crystal	case	functional	remark	result
amorphous SiO2 with 4.1 OH per nm²	reaction O-[C4H12NSi]* + Mo(NtBu)2(NMe2)2 → O-Mo(NtBu)2(NMe2)* + [C4H12NSi]NMe2 (Mo(NtBu)2(NMe2)2 = bis(tert-butylimido)bis(dimethylamido)molybdenum) at a full inhibitor layer of bis(dimethylamino)dimethylsilane (bound by SiMe2(NMe2)2 + H* → SiC4H12N* + C2H7N; 2.1 per nm²), less one molecule per cell,, 1.45 nm² cell	ωB97M-V//r2SCAN+rVV10	not checked against measurements; one patch of a glass that a learned potential made; the reference layer relaxed to a lower form; the slab has a lower form	E$_{TS}$ relative to the separated reactants 0.47 eV; reaction barrier from the adsorbed state 1.46 eV; energy change of reaction from isolated reactants to adsorbed products -0.68 eV; energy of the separated products relative to the separated reactants 0.35 eV
Ru(HO$_2$)$_2$(H$_2$O)$_4$⁺ (aq)	octahedral, doublet, ligand bound by 2 O, protonated at O ×2; ligand, in any protonation state: peroxide	B3LYP-D4/C-PCM with no outer waters	-	highest harmonic frequency 3807 1/cm
aqueous-phase [HfCl(OH)$_3$(H$_2$O)$_2$]	distorted octahedral coordination, spin singlet	ωB97M-V/SMD//B3LYP-D4 with no outer waters	-	partial charge on Hf from IAO population analysis 1.61 e; IAO charge on the Cl ligand -0.58 e; average OH ligand charge (IAO) -0.46 e; mean q$_{IAO}$ per H₂O ligand 0.18 e; max q$_{IAO}$(H) 0.440 e
isolated neutral Mg–Hf atom pair	lowest state found, E$_{int}$/V$_{nn}$, with V$_{nn}$ the nuclear repulsion energy	scalar-relativistic r2SCAN	not checked against measurements; lacks spin-orbit coupling, which matters here	φ(r = 1.5 Å) 0.00190; φ(r = 1.6 Å) 0.00145; φ(r = 1.8 Å) 0.000874; φ(r = 2 Å) 0.000496; φ(r = 2.2 Å) 0.000245; φ(r = 2.4 Å) 8.18e-05